Simulation summary

Task: estimate the HSE06 result for Sn2SiGe3 [P3m1].
Answer: V/N 26.3 Å3/atom

Q: What does r2SCAN give for InGaPAs [P2221]?
A: The V/N is 24.2 Å3/atom.